DFT results

gas-phase reaction Si(NEt2)4 + HF → SiF(NEt2)3 + HNEt2 / ωB97M-V//PBE0-D3(BJ) (remark: not checked against measurements; the barrier from the reactants' complex may be much higher) / one-step enthalpic barrier at 298 K, measured from the isolated reactants 41.8 kJ/mol / one-step Gibbs activation energy at 298 K and 1 bar with respect to the free reactants 86 kJ/mol / one-step Gibbs activation energy at 500 K and 1 bar with respect to the free reactants 117 kJ/mol / one-step Gibbs activation energy at 700 K and 1 bar with respect to the free reactants 149 kJ/mol
near-interfacial V_In defect containing 2 added H atoms, a-HfO2 on a-In3GaZn2O8, depth in a-In3GaZn2O8 = 3.2 Å, relative to interface 1 / HSE06 (remark: one site in one model; includes a wider rearrangement of the stack; a broken-symmetry spin state; not checked against measurements) / BE (positive if bound) vs. 2 separate interstitial H 6.3 Å into a-In3GaZn2O8, EF set at the a-In3GaZn2O8 VBM -1.16 eV
three-coordinated Si defect (2 × Si, 1 × O neighbors) near the interface of Si(001) with HfO2, 0.4 Å into the Si from interface 1, the upper (001) face of Si against HfO2, total charge 0, reaction: Si• + H2O → Si-OH + H / HISS (remark: one path at one site in one model; the released atom ends up bonded, not free; an end point may not be fully relaxed; more than one step, with one saddle converged; the path dips below its start; not checked against measurements) / ETS − EIS 0.69 eV
L12 NbRu3 (Pm-3m) / r²SCAN + SOC (remark: not checked against measurements) / squared Drude plasma energy 63.4 eV²
clean Ir(111) surface, surface Ir atom (bonded to H and 9 Ir; 0.1 Å above the adsorbate-free surface's top heavy atom; one of 2 alike) beside the adsorbed product of the step H2 → H* + H* (H2 dissociates at a bond to H), surface coverage 0.98 nm⁻² / r²SCAN on r²SCAN+rVV10 geometries (remark: the product may have lower forms) / Ir Bader charge (ground state) -0.02 e / Bader charge of Ir with the core hole (hole charge included) -0.21 e
the reaction CCN* → C2* + N* on Rh(111) / optB88-vdW//rev-vdW-DF2 (remark: the same calculation in rev-vdW-DF2 missed its lab check) / Ea from the adsorbed reactant 2.27 eV
Cu (Fm-3m), suspended (110)-oriented film, 0.76 nm in thickness,, 6 atomic layers thick, top surface covered by an ordered nitrogen overlayer at 5.5 atoms nm⁻² / RPBE on rescaled r²SCAN geometries (remark: not checked against measurements) / [E(slab + n N) − E(slab) − (n/2) E(N2)]/n without ZPE 1.46 eV
the gas-phase reaction Hf(CH3)2Cp2 + Si(O)(OSiH3)3 → Hf(CH2)(CH3)Cp2 + Si(OH)(OSiH3)3, second reactant: a molecular model of a non-bridging oxygen, which is an Si-O radical; surface modeled: silica / PW6B95-D3(BJ)//ωB97X-D3(BJ) (remark: not checked against measurements) / enthalpy change from reactants to products at 298 K -97.9 kJ/mol
ScNi (Pm-3m), after r2SCAN structural relaxation / LAK + Boltzmann transport with a constant mean free path (remark: not checked against measurements) / orbital magnetoresistance with the field perpendicular to the current (three-axis average, field × mean free path = 100 T nm) 0.43 % / orbital magnetoresistance with the field perpendicular to the current (three-axis average, field × mean free path = 1000 T nm) 13 % / longitudinal orbital magnetoresistance Δρ/ρ at Bℓ = 100 T nm, averaged over three axes 0.28 % / longitudinal orbital magnetoresistance Δρ/ρ at Bℓ = 1000 T nm, averaged over three axes 8.1 %
the gas-phase ion-pair formation e⁻ + IrCl3Br → IrCl2Br⁺ + Cl⁻ + e⁻ / PBE0-D3(BJ)//ωB97X-D3(BJ) (remark: not checked against measurements; a ground state's spin is unsure) / thermochemical threshold at 0 K 8.14 eV
alpha-quartz SiO2, silicon vacancy, μ_tot(q = 0) = 0 μB, μ_tot(q = -1) = 1 μB, q = -1 in a metastable atomic configuration / DD-r²SCAN (remark: one charge is never the lowest (negative U)) / mass-weighted structural difference ΔQ = (Σ mi ΔR_i²)^½ between charge states 0 and -1 8.27 amu^½ Å / largest atom displacement on changing charge state, 0/-1 1.34 angstrom
bare bixbyite In2O3(111), reaction In* + HCOOH(g) → In(HCOO)* + H* (on O) at a top In atom (originally bonded to 5 O), 1.78 nm² cell / ωB97M-V//r²SCAN+rVV10 (remark: not checked against measurements; a state may be metastable) / ΔE_rxn for the ligand-uptake step -2.33 eV
β-Si3N4(0001) substrate with reactive-site densities of 6.0 NH2/nm² and 6.0 NH/nm², reaction N-H* + Mo(NtBu)2(NMe2)2 → N-Mo(NtBu)2(NMe2)* + HNMe2 (first ligand exchange), lateral cell area of 1.50 nm² / ωB97M-V//r²SCAN+rVV10 (remark: r2SCAN+rVV10 missed its lab check on barriers; includes a rearrangement after desorption) / overall reaction barrier, maximum energy rise from any state to a subsequent state, including product desorption 0.93 eV
Co segregated to the coincidence interface between Ru(0001) and O-terminated alpha-quartz SiO2(0001), area per solute 0.82 nm², supercell with 13:4 surface cells, rotation angle 13.9°, in-plane strains in SiO2 of -0.9% and -0.9% / RPBE (remark: not checked against measurements; an idealized interface, with no sites tried inside the SiO2) / min E_seg vs. substitutional solute in bulk Ru (E_seg < 0: segregation favored) -0.45 eV
polar o-phase (Pca21) ZrO2 (101) film with 5 layers of metal ions and vacuum on both sides, bulk polarization along c, pristine surfaces, named by the polarization of the unrelaxed slab / r²SCAN+rVV10 (remark: not checked against measurements; the film left that phase as it relaxed, and what it became depends on the search) / separation of cation layers 1 and 2 (layer 1 at the face with positive polarization charge) 1.497 angstrom / separation of cation layers 2 and 3 (layer 1 at the face with positive polarization charge) 2.053 angstrom / separation of cation layers 3 and 4 (layer 1 at the face with positive polarization charge) 2.048 angstrom / separation of cation layers 4 and 5 (layer 1 at the face with positive polarization charge) 1.500 angstrom
fcc Al(100) roughened by a half-monolayer strip of its own atoms between two straight steps, neighbouring steps ca. 14.1 Å apart, surface area 80 Å² per cell / r²SCAN + Boltzmann transport (remark: this method missed its lab check) / surface diffuseness 1 − p (0 = fully specular) 0.356 / (ρ_film − ρ0)·t/2 for a thick film with two identical surfaces, averaged over current directions 4.03 μΩ cm nm / thick-film resistivity increase times thickness per surface for current along [011], parallel to the steps 3.04 μΩ cm nm / single-surface contribution to Δρ·d in a thick film with [01-1] current transverse to the steps 5.02 μΩ cm nm
Zn-doped wurtzite GaN with 18.8% cation substitution and compensating N vacancies on 6.25% of N sites, unstressed, one Ga39Zn9N45 SQS, uniform polarity inversion across the flat-layer hexagonal state / r²SCAN+rVV10 / spontaneous polarization Ps (half the switched charge along c) 119.6 μC/cm² / mean anion displacement relative to the cations 1.255 angstrom / effective charge of an anion over its travel -2.95 e
Sc_i in a-SiCN:H ([H] = 39 at.%), in charge state +2, EF = (E_VBM + E_CBM)/2, averaged over the most favourable site per cell / HSE06 on r²SCAN geometries (remark: not checked against measurements; the glass is a bond-switching model; the glass settled further in some cells) / solution energy relative to a free Sc atom -2.35 eV
otherwise adsorbate-free Si(001)-(2×1) capped by one monolayer of Ge, reaction GeH2* → GeH* + H* (decomposition of an adsorbed fragment; the group's H moves to a surface Ge atom that is bonded to its site) bridging neighbouring atoms of two dimers in one row (Ge and Ge), lateral cell area of 2.36 nm² / r²SCAN+rVV10 (remark: this method missed its lab check on barriers; a lower path may exist; the reference surface relaxed to a lower form) / activation energy Ea 1.02 eV / reverse reaction barrier 1.01 eV
Mo_1 on clean RuAl(110) / RPBE (remark: the same calculation in r2SCAN+rVV10 missed its lab check on metal adatoms) / E_ads (vs. isolated atom, negative = bound) -4.249 eV
gaseous Hf(NHMe)(OMe)3, name: trimethoxo(methylamido)hafnium / ωB97M-V without VV10//ωB97X-D3(BJ) / μ_tot 0.30 D
the reaction CH3C(O)O* → CH2C(O)O* + H* on Mo(321) / harmonic transition-state theory on rev-vdW-DF2 (remark: this method missed its lab check on barriers) / 200 °C forward rate constant, log10(k/s⁻¹) 4.4 / 300 °C forward rate constant, log10(k/s⁻¹) 5.6 / 400 °C forward rate constant, log10(k/s⁻¹) 6.5 / log₁₀(k_−1/s⁻¹), reverse step, per site with θ = 1 for each reacting adsorbate, T = 300 °C 2.9
gas-phase insertion pathway from RhCl(PF3)2 + SiH2 to Rh(SiH2Cl)(PF3)2 / ωB97M-V//ωB97X-D3(BJ) (remark: this method missed its lab check on activation energies) / enthalpy barrier at 298 K with respect to the free reactants on the singlet potential energy surface -200.2 kJ/mol
a free-standing (-111) film of 5 cation layers cut from monoclinic (P21/c) Hf0.5Zr0.5O2, Hf and Zr in alternate planes, with 2 × (O replaced by 2 F) on each face per 44 Å² cell / r²SCAN+rVV10 (remark: not checked against measurements) / layer-resolved ECoN, cation layer 1 from the higher-E_vac surface 6.1 / layer-resolved ECoN, cation layer 2 from the higher-E_vac surface 6.7 / layer-resolved ECoN, cation layer 3 from the higher-E_vac surface 6.7 / layer-resolved ECoN, cation layer 4 from the higher-E_vac surface 6.7 / layer-resolved ECoN, cation layer 5 from the higher-E_vac surface 6.7